DFT results

At the HSE06-D3(BJ)//r2SCAN+rVV10 level, the reaction SiH3* + H* → SiH2* + H2(g) (elimination from an adsorbed fragment; the group's H leaves with the other site's H) at two neighbouring atoms of a step's edge (Si-SiH3 and Si-H) on otherwise H-covered Si(001)-2×1 with unrebonded SB steps (4.73 nm² cell) (remark: not checked against measurements; other bonds change too; the path's product lies well above the lowest) shows a reverse barrier (from the adsorbed products) of 0.49 eV. According to HSE06-D3(BJ)//r2SCAN+rVV10 with a ωB97M-V cluster correction, the etch step (*N)2SiF2 + HF(g) → (*N)SiF3 + *NH (HF breaking the Si-N back bond; once the site has reacted with 1 HF; the site also has a dative bond to *NH2) on β-Si3N4(0001) slab covered with 6.0 F/nm² and 6.0 NH/nm² (simulation box with 1.50 nm² in-plane area) (remark: r2SCAN+rVV10 missed its lab check on barriers; other bonds change too) has a reverse barrier of 2.30 eV. According to RPBE, intact Ga–O bond near the amorphous Al2O3/amorphous In3GaZn2O8 interface (0.4 Å into the amorphous Al2O3 from interface 1, total charge 0, reaction: Ga-O + HF → Ga-F + H-O) (remark: one path at one site in one model; the end is hardly a minimum; no saddle lies above both ends; not checked against measurements) has a reverse barrier of 0.00 eV. According to hybrid DFT (HSE06), V_O near the a-HfO2/a-InGaZn4O7 interface (1.8 Å into the amorphous HfO2 from interface 2, total charge +2, reaction: H in the O vacancy + H on a nearby anion → the vacancy + H2) (remark: one path at one site in one model; the products have a lower arrangement; not checked against measurements) has a reverse barrier of 0.65 eV and a reaction energy (final less initial state) of 0.43 eV.